Calculated properties

* Si dangling bond with mixed back-bonding (two O, one Si) near SiO2-covered Si(001), model 2, 0.9 Å into the amorphous SiO2 from interface 1, total charge 0, reaction: Si-F + H2O → Si-OH + HF: r²SCAN+rVV10 (remark: one path at one site in one model; not checked against measurements) forward barrier 1.29 eV
* regular Si-O bond near the interface of HfO2/nitrided SiO2 on Si(001), 1.4 Å into the amorphous SiO2 from interface 2, the first interface of SiO2 with HfO2, total charge 0, reaction: among the atoms of Si-O + a free H atom, a step that breaks Hf-O and Hf-O and forms Hf-O, Hf-O, Hf-O and O-H: r²SCAN (remark: one path at one site in one model; a more direct path may be much lower; the path may cross electronic states; may include a change elsewhere in the stack; not checked against measurements) forward barrier 1.04 eV